Simulation summary

At the PBEsol level, GaAl<sub>3</sub>O<sub>6</sub> (gallium aluminum oxide) (space group R3, No. 146) shows an atomic volume of 9 Å³/atom.

According to r2SCANh, Pt substituting for Li in Li2PNO6 (space group R32) (7.14% Pt) (remark: doubtful) has a computed maximum bandgap in the neighbourhood of the Fermi energy of 1.700 eV.

In the lab, MgO (Fm-3m) shows a mean surface energy of 1 J/m² (298 K, in vacuum or inert gas). According to PBEsol, a (10-10) slab of h-magnesia (t<sub>film</sub> = 9.1 Å) has a surface energy σ of 1.2 J m-2.

At the optB88-vdW level, a (11-20) slab of TaNbC (tantalum niobium carbide) (space group P3m1, No. 156) (t<sub>film</sub> = 6.3 Å) shows a density of states N(E) averaged over approximately E<sub>F</sub> ± 0.2 eV of 0.964 states/eV per atom.

At the PBE+D3(BJ) level, a nanosheet of ZnAlGaP<sub>2</sub>I<sub>2</sub> shows a computed VBM–CBM gap of 1.8 eV.

At the LDA level, the (001) surface of WCr2Si6 (space group C222) (19.2 Å film) (remark: doubtful: it includes the strain energy of another functional's geometry) shows a surface energy σ of 2.2 J m-2.

At the PBE level, Li2TaNbO6 (space group Amm2) shows a harmonic average of the effective mass of holes over crystal directions of 3.143 m0.

At the PBE level, a (001) slab of Al-Cu compound Al<sub>2</sub>Cu (space group Immm, No. 71) (t<sub>film</sub> = 8.3 Å) shows an electron work function of 4.1 eV.

According to LDA, Ni<sub>2</sub>AsI (space group P-6m2, No. 187) has a density of states N(E) averaged over approximately E<sub>F</sub> ± 0.2 eV of 0.583 states/eV per atom, a mean Fermi speed of 4.195 10⁵ m/s, a G<sub>H</sub> of 22.22 GPa, an E<sub>VRH</sub> of 62.33 GPa, a c<sub>11</sub> of 161.3 GPa and a c<sub>12</sub> of 107.8 GPa.

At the SevenNet-0 (machine-learned potential) level, B substituting for Si (site 2 of 2) in GeSi5N8 (space group I-4) (1 in 10) shows an energy of substitution of 2.6 eV.

According to PBE+D3(BJ), a nanosheet of Sn<sub>4</sub>S<sub>5</sub>Se<sub>3</sub> (space group Pm, No. 6) (2 layers thick) (remark: doubtful) has a valence band maximum below the vacuum level of 6.0 eV.

According to PBEsol, the Sr-Ca-Au-Hg compound Sr<sub>3</sub>Ca<sub>3</sub>Au<sub>2</sub>Hg<sub>2</sub> (space group Amm2, No. 38) has a cell parameter a of 4.313 Å, a unit cell dimension b of 11.80 Å, a unit-cell parameter c of 11.96 Å, a density of 6.430 g/cm3, a ⟨d<sub>NN</sub>⟩ of 3.167 Å and an average distance from Hg to its 9 nearest neighbors of 3.324 Å.